compound	symmetry	case	method	remark	surface energy [J/m²]
tetragonal scandium titanium silicide (ScTiSi)	P4/nmm	(001) face, d_slab = 14.3 Å	r²SCAN	-	1.1
orthorhombic Ag-Cu compound AgCu6	Immm	(110) face, d_slab = 10.5 Å	r2SCAN+SOC	doubtful: it includes the strain energy of another functional's geometry	1.4
tetragonal BaAgSeF	P4/nmm	(100) face, d_slab = 6.5 Å	HSE06	-	0.6
Rh2Sn	Pnma	(110) surface, 5.0 Å film	HSE06	doubtful: it includes the strain energy of another functional's geometry	1.8
NaCl-type barium polonide	-	(110) face, d_slab = 5.0 Å	r²SCAN	-	0.4
tetragonal In2AsSb	P4/nmm	(100) face, d_slab = 11.3 Å	r²SCAN	doubtful: it includes the strain energy of another functional's geometry	0.4
orthorhombic scandium indium nitride (Sc2InN3)	Pmmn	(100) face, d_slab = 9.6 Å	r2SCAN+D3(BJ)+SOC	-	2.8
tetragonal La-Au-Ag compound LaAu2Ag2	I4/mmm	(100) face, d_slab = 4.0 Å	WC	doubtful: it includes the strain energy of another functional's geometry	1.3
monoclinic potassium pentaselenide (K2Se5)	C2/m	(110) face, d_slab = 12.3 Å	PET-MAD-S 1.6 (machine-learned potential)	-	0.2
Rb2TeBr6	I4/m	(101) surface, 18.6 Å film	HSEsol	doubtful: it includes the strain energy of another functional's geometry	0.1
monoclinic barium silver fluoride (BaAgF6)	C2/m	(010) face, d_slab = 3.8 Å	r²SCAN	-	0.2
trigonal Sc-Cu-Ga compound Sc2CuGa3	P3m1	(11-20) face, d_slab = 10.5 Å	HSE06	doubtful: it includes the strain energy of another functional's geometry	1.5
monoclinic Pt-Ni-Cu compound PtNi2Cu3	Cm	(010) face, d_slab = 6.5 Å	MACE-MPA-0 (machine-learned potential)	-	1.8
orthorhombic Ca-Mg-Au-In compound CaMgAuIn	Cmc21	(010) face, d_slab = 10.4 Å	GGA-PBEsol	-	0.8
trigonal silver manganese selenide (AgMnSe2)	P-3m1	(11-20) face, d_slab = 7.5 Å	HSE06	doubtful: it includes the strain energy of another functional's geometry	0.4
orthorhombic molybdenum cobalt silicide (Mo2Co3Si4)	Imm2	(010) face, d_slab = 5.8 Å	SOGGA	doubtful: it includes the strain energy of another functional's geometry	2.8